## initially bare amorphous InGaZnO4, after replacing 7.7 O per nm² by 2 F each, removal of one surface atom as InF3(g), 1.16 nm² cell
HSE06//r²SCAN+rVV10 results
remark: not checked against measurements; a rebuilt layer, which a real surface needn't reach; an upper bound; one patch of a glass that a learned potential made
removal energy at the easiest site found, with any ligands taken from the surface: 4.56 eV